Computed values

A pair made of F substituting for O and a vacant La site in hexagonal La2O3 (charge -3, spin 1/2, on the O site with 4 La at a mean 2.39 Å, about Cs symmetry, nucleus: La with 7 O at 2.37 to 2.80 Å, 3.86 Å from the atom with the most spin) was studied in HSE06 hybrid DFT (remark: hardly checked against measurements for such a metal; the orbital term is left out, and may be large; the isotropic part lacks core polarization), where its ¹³⁹La isotropic hyperfine coupling constant equals -10.6 MHz and its anisotropic ¹³⁹La hyperfine coupling constant b (A∥ = a + 2b) equals 4.09 MHz.